formula	symmetry	case	method	remark	result
BaTb2S4	Pnma	(100) facet, terminated by Ba over S, from the bulk band edges	HSE06	4f levels left out	electron affinity (EA) 2.28 eV
SrAlSiH	P3m1	(11-20) facet, terminated by SrAlSiH over SrAlSiH, from the bulk band edges	r2SCAN	-	E_vac − E_VBM 4.10 eV